Computed values

Task: estimate the r²SCAN+rVV10 result for Ac6WO12 (R-3, no. 148).
Answer: electron effective mass 7.44 m₀

Task: estimate the r2SCAN meta-GGA result for CaAgAsS3 (P213, no. 198).
Answer: V/N 26 Å3/atom

Task: estimate the r²SCAN+rVV10 result for the (100) surface plane of In2(CN2)3 (C2/m, no. 12).
Answer: surface formation energy 0.6 J/m2

Q: What does r²SCAN+rVV10 give for CsCu2NbS4 (P2221, no. 17)?
A: The computed band-gap energy is 2.0 eV.